First-principles data

Formula & Symmetry & Case & Theory & Volume [Å³ per atom] \\
\hline
Janus SnSSe & #156 & - & PBE+D3(BJ) & 24.1 \\
ZrMoCS & #187 & +1% biaxial strain in the (0001) plane & PET-MAD-S 1.6 (machine-learned potential) & 14.4 \\
Ti7Cu3Al4 & #99 & -2% biaxial strain in the (001) plane & PBE & 15.1 \\
SbBiSe2Te & #160 & - & PBE+D3(BJ) & 28.8 \\